First-principles data

formula	case	theory	theoretical maximum gap around the Fermi energy [eV]	theoretical E<sub>gap</sub> (HOMO-LUMO) [eV]	net spin magnetisation per cell [μ_B]	largest on-site spin moment [μ_B]
SSeZr	neutral V<sub>Se</sub> in a sheet, 36-atom simulation cell	HSEsol	1.526	0.147	0.000	0.000